| compound | system | method | remark | shortest adsorbate-surface P(ads)···N(surf) contact (non-bonded) [angstrom] | maximum change in P–H bond length upon adsorption [angstrom] |
|---|---|---|---|---|---|
| PH3 adsorbed on amorphous Si3N4 with 4.3 NH2 and 4.3 NH per nm² | not dissociated, surface concentration 0.86E14 cm-2 | r²SCAN+rVV10 | one small patch, and a learned potential made the glass; the surface is metastable, as it has a lower form | 3.05 | 0.012 |